Computed values

- GaN (wurtzite), In content 16.7% of cation sites, (0001) film, 0% biaxial strain, Ga₄₀In₈N₄₈ SQS cell, homogeneous polarization switching via the h-BN-like structure: r²SCAN+rVV10 (remark: this method missed its lab check; real films switch at far lower fields) homogeneous-switching coercive field from the path's steepest slope, forward 44.2 MV/cm, E_c,int from the path's maximum slope, backward direction 44.2 MV/cm
- polar Pca2₁ HfO₂ with cation-site fractions of 6.25% Ba and 12.5% Ta, σ = 0, Hf₂₆Ta₄Ba₂O₆₄ SQS (one configuration), homogeneous P reversal through P4_2/nmc: LDA (remark: the same calculation in r2SCAN+rVV10 missed its lab check; the tetragonal structure is no minimum here, so the path may pass by others; real films switch at far lower fields) homogeneous-switching coercive field from the path's steepest slope, forward 15.2 MV/cm, E_c,int from the path's maximum slope, backward direction 15.8 MV/cm
- Zr-doped wurtzite Al₀.₇₅Sc₀.₂₅N with Zr on 6.25% of cation sites and charge-compensating vacancies on 2.08% of cation sites, (0001) film, -3% biaxial strain, Al₃₂Sc₁₂Zr₃N₄₈ SQS cell, homogeneous polarization switching via the h-BN-like structure: LDA (remark: the same calculation in r2SCAN+rVV10 missed its lab check; real films switch at far lower fields) homogeneous-switching coercive field from the path's steepest slope, forward 29.1 MV/cm, E_c,int from the path's maximum slope, backward direction 29.0 MV/cm
- wurtzite GaN with Mg on 16.7% of the cation sites and Zr on 16.7% of the cation sites, (0001) film at 0% biaxial strain, one quasi-random Ga32Mg8Zr8N48 cell, uniform polarization reversal through the layered hexagonal structure: PBEsol (remark: the same calculation in r2SCAN+rVV10 missed its lab check; real films switch at far lower fields) homogeneous-switching coercive field from the path's steepest slope, forward 25.4 MV/cm, E_c,int from the path's maximum slope, backward direction 25.6 MV/cm